Simulation summary

At the HSE06 ΔSCF on r²SCAN+rVV10 geometries level, a Hf atom (in H2HfO2; bonded to 2 O, and to 2 O of the surface) of the adsorbed product of the step O-H* + O-Hf(OH)3* → (O)2Hf(OH)2* + H2O (earlier: HfCl4 binds at O-H and loses Cl as HCl, then H2O replaces the grafted group's Cl with OH, releasing HCl (three times)) on hydroxylated (-111) face of monoclinic-phase HfO2 bearing 2.3 terminal and 2.3 bridging OH groups per square nanometer (coverage 0.76 × 10¹⁴ cm⁻²) (remark: its lab check passed, but had no case like this; its calibration, in a metal, may not carry over; the product may have lower forms; less sure for a transition metal in a compound) shows a binding energy Eb of the hafnium 4f7/2 level with respect to the vacuum level of the surface without adsorbates (calibrated to one measured line) of 21.63 eV.